When the (110) surface plane of orthorhombic tridymite (SiO2) [C2221, no. 20] (thickness t = 4.4 Å) is calculated with BLYP (remark: doubtful: it includes the strain energy of another functional's geometry), the γ_surf is 0.64 J/m^2. In experiments on SiO2 (amorphous), the mean surface energy is 0.27 J/m² (surface enthalpy).
When the (010) surface plane of Ga2AlAs3 [Cmc21, no. 36] (thickness t = 3.5 Å) is calculated with DFT (PBEsol), the γ_surf is 0.55 J/m^2.
We ran rev-vdW-DF2 on the (11-20) surface plane of WC-type NbN (thickness t = 5.9 Å) (remark: doubtful: it includes the strain energy of another functional's geometry) and found that its γ_surf is 3.28 J/m^2.
We ran DFT (PBEsol) on the (010) surface plane of GaAgAsBr [Cc, no. 9] (thickness t = 12.5 Å) and found that its γ_surf is 0.21 J/m^2.